With r²SCAN+rVV10, we obtain for a P_{S} center in stibnite antimony trisulfide (Pnma, #62) (Wyckoff position 4c, coordinated by 3 Sb at an average distance of 2.72 Å) a nearest-neighbour P–S distance, charge state +5 of 2.12 Å, an off-center displacement of P (charge state +5) of 2.30 Å, a nearest-neighbour P–Sb distance, charge state -1 of 2.53 Å and an off-center displacement of P (charge state -1) of 0.08 Å.